amorphous InGaZnO4 bearing 6.9 OH groups per square nanometer, Cl atom (bonded to Si; accepting 2 H bonds from O) of intact adsorbed SiH2Cl2, coverage 0.86 per nm² / r²SCAN on r²SCAN+rVV10 geometries (remark: one small patch, and a learned potential made the glass; the surface is metastable, as it has a lower form; at best metastable, as a reacted form is lower) / Bader effective charge of chlorine in the ground state: -0.76 e / Bader charge on Cl in the core-hole state, including the charge of the hole: 0.01 e / Bader electron gain ΔN of the adsorbate in response to core ionization (overestimates the transferred charge): 0.14
amorphous SiO2 film surface carrying 4.1 fluorine atoms per nm², reaction Si* + F* + Hacac(g) → Si(acac)* + HF(g) at a top Si atom (originally bonded to 3 O and 1 F), 1.45 nm² cell / r²SCAN+rVV10 (remark: not checked against measurements; a state may be metastable; one patch of a glass that a learned potential made) / energy change on ligand uptake: 0.47 eV
(OH + H)/Si(100)-(2×1) (one pair per dimer, all OH on one side of the row), C atom (bonded to 3 H and C; one of 3 alike) of intact adsorbed AlEt3, coverage 0.85 per nm² / PBEsol ΔSCF on r²SCAN+rVV10 geometries (remark: its lab check passed, but had no case like this) / binding energy Eb of the carbon 1s level with respect to the vacuum level of the surface without adsorbates (calibrated to one measured line): 288.58 eV